formula & space group & method & result \\
\hline
MgZn$_{2}$P$_{2}$ & P$\bar{3}$m1 & r2SCAN meta-GGA & density ρ 4.17 g/cc; decomposition energy (negative if stable) -28 meV per atom; energy of cohesion 2.77 eV per atom \\
YPS$_{4}$ & I4$_{1}$/acd & HSE06 hybrid DFT & magnetic moment 0.00 Bohr magnetons per atom \\